First-principles data

| formula | space group | case | theory | result |
|---|---|---|---|---|
| Pd13Ni2 | P-1 | - | GGA-PBEsol | density of states within about 0.4 eV of the Fermi level 1.577 states/eV per atom; spin polarisation near the Fermi level -29.56 %; largest spin moment on one atom 0.966 μB |
| AgY5 | P4/mmm | - | GGA-PBEsol | elastic constant C33 65.72 GPa; elastic constant C44 36.43 GPa; Poisson's ratio (Hill average) 0.274; longitudinal speed of sound in a polycrystal 3.886 km/s; transverse speed of sound in a polycrystal 2.168 km/s; elastic Debye temperature 235.6 K |
| Al2In2PSb3 | P1 | substitutional Te impurity at the Sb site (Te_Sb) (site 1 of 3), 1-in-12 replacement | SevenNet-l3i5 (machine-learned potential) | substitution energy -0.26 eV |
| Mg2Tl | P-62m | - | r²SCAN-L | density of states within about 0.2 eV of the Fermi level 0.391 states/eV per atom |